DFT results

Within DFT-HSE06, Ca on Ga's site with added H near the interface of Al2O3 on GaN(0001) (3.3 Å into the GaN from interface 1, the Ga face, (0001), of GaN against Al2O3) (remark: one site in one model; its depth differs with its charge; not checked against measurements) is found to have an energy of reaction for passivation, with the atomic chemical potential fixed by H$_2$ molecules and E$_F$ at the centre of the GaN band gap (negative if energy is released) of -0.86 eV.